First-principles data

When the (11-26) KBaIn₂Nb₄O₁₂ surface in R-3m is calculated with r²SCAN, the surface energy γ is 0.71 J/m^2.
We ran anisotropic Eliashberg theory in r2SCAN on NaLiC₁₂ in P6/mmm (spin-orbit: if heavy) and found that its superconducting transition temperature from anisotropic Eliashberg theory in r2SCAN, including any correction for spin-orbit coupling is 1.1 K.
When Re2SeS3 in P-1 is calculated with vdW-DF-cx, the ρ_calc is 8.04 g/cm³ and the decomposition energy ΔEd (compound minus competing phases) is 3 meV per atom.
When CdZn₄O₅ in P-4m2 is calculated with HSE06, the magnetic moment is 0.00 Bohr magnetons per atom.
We ran GW (G0W0@r2SCAN) on Be₂AlVO₆ in P-1 and found that its computed VBM–CBM gap is 3.47 eV.
When the (010) TbNbO₄ surface in P2/c is calculated with r²SCAN (remark: 4f levels left out), the ionisation energy is 7.83 eV.
When Sc₂GeTe in R-3m is calculated with r2SCAN, from the optical spectrum, the ωp,intra is 2.17 eV.
We ran r²SCAN on Mn₄Co₄SbAs₃ in P-43m and found that its magnetic moment is 1.00 Bohr magnetons per atom.
When Cd2Si2AsP3 in C2 is calculated with HSE06, the computed minimum direct energy gap is 1.91 eV.
We ran r²SCAN on Li₅Si₂B₁₂ in Amm2 and found that its V/N is 10.7 A^3/atom.
We ran r2SCAN with the gap of HSE06, with independent particles on Sr₆ScGa(BO₃)₆ in R-3 and found that its thin-film extinction coefficient (k) at λ = 193 nm is 0.00 and its Re(ñ) of the film at 193 nm is 1.96.
When PbSbPS in R3m is calculated with r²SCAN, the ρ_calc is 6.26 g/cm³, the decomposition energy ΔEd (compound minus competing phases) is 123 meV per atom, the crystal binding energy relative to isolated atoms is 3.14 eV per atom and the N(EF) is 0.02 per eV per atom.
We ran r2SCAN+DMFT at 600 K with no U on the anions, paramagnetic, from the conductivity under 0.5 eV on YSnRuO₆ in Pna2₁ (double counting: following, bands: r2scan, kelvin: 600, wavelength: 633) (remark: as a metal, which may be false) and found that its DMFT plasma frequency from the optical conductivity below 0.5 eV is 0.86 eV.
When the (310) Ta₃Os surface in Pm-3n is calculated with r²SCAN, the E_vac − EF is 4.22 eV.
We ran r²SCAN on Cu2ZnO2 in I4/mmm and found that its mean longitudinal optical phonon energy ħω_LO is 51 meV, its high-frequency dielectric constant ε∞ used in the polaron model is 3.90 and its static dielectric constant ε0 in the Fröhlich polaron model is 5.0.
We ran r²SCAN on BaSr4Au in C2/c and found that its V/N is 51.1 A^3/atom.
When In2BiTe in P4/mmm is calculated with PBEsol, the magnetic moment is 0.00 Bohr magnetons per atom.
We ran phonons at Γ and the response to a field (r2SCAN) on GaP in P4₂/mnm (temperature: 300, bands: hse06, carriers: holes, doping: 19) and found that its static relative permittivity supplied to AMSET is 10.8 and its effective POP energy is 48 meV.
When ZrTi₂O in Cmmm is calculated with r2SCAN+rVV10, the ρ_calc is 5.74 g/cm³, the decomposition energy ΔEd (compound minus competing phases) is -30 meV per atom, the crystal binding energy relative to isolated atoms is 6.26 eV per atom and the N(EF) is 0.56 per eV per atom.
When Na2InAlTe4 in I-4 is calculated with r2SCAN+rVV10, the magnetic moment is 0.00 Bohr magnetons per atom.
When Ba₃Nb₆Si₄O₂₆ in P31m is calculated with HSE06, the computed minimum direct energy gap is 4.35 eV.
We ran r2SCAN+rVV10 on the (102) CsIn₂SbAs surface in Pnma and found that its E_vac − EF is 3.06 eV.
When Ba2AgAsTe in P63/mmc (temperature: 300, bands: hse06, carriers: holes, doping: 19) is calculated with AMSET without the carriers' screening of phonons (r2SCAN's bands fitted to HSE06's, with spin-orbit coupling), the AMSET thermopower at 300 K for 10¹⁹ cm⁻³ hole doping is 138 uV/K, the p-type PF_max (AMSET, 300 K) is 1.9 μW/(cm K²), the doping-optimised p-type AMSET power factor along the most favourable axis at 300 K is 2.6 μW/(cm K²), the AMSET peak σS² along the most favorable axis divided by σS² along the least favorable axis at equal p-type doping and 300 K is 5.9 and the peak p-type ZT at 300 K with an assumed lattice thermal conductivity is 0.05.
When MoO₂F in P4/mmm is calculated with r2SCAN+U, the ρ_calc is 4.19 g/cm³, the decomposition energy ΔEd (compound minus competing phases) is 70 meV per atom and the N(EF) is 0.13 per eV per atom.